titanium disilicide (TiSi₂) (Fddd, No. 70), single additional P atom, on the Si sublattice, displacing the host Si, axes ordered a < b < c by DFT (r2SCAN) (remark: not checked against measurements; a lower pair with a displaced host atom isn't counted; a host atom left its site as it relaxed; probably only metastable against splitting into two defects) => relative formation energy of P (most stable site = 0) under extreme Ti-rich conditions, at which a native defect forms at no energy cost 3.32 eV, relative formation energy of P (most stable site = 0) under extreme Si-rich conditions, at which a native defect forms at no energy cost 1.49 eV, ΔEf relative to the most stable P site (midpoint chemical potentials) 2.41 eV